| compound | space group | case | method | work function Φ [eV] |
|---|---|---|---|---|
| ordered SrMg0.5Zn0.5 | - | (110)-oriented slab, thickness of about 8 Å, with substitution of the outermost Mg by Ga | PBEsol | 2.88 |
| (110)-oriented HfAs surface | Cmcm | 10.0 Å thick film | HSE12s | 4.44 |
| (10-10)-oriented Sn3Rh2RuMg3 surface | P-62m | 6.5 Å thick film | PBEsol | 4.23 |
| Sc4WRu5 | P4/mmm | (110) surface, 8.9 Å film | HSE06 | 4.12 |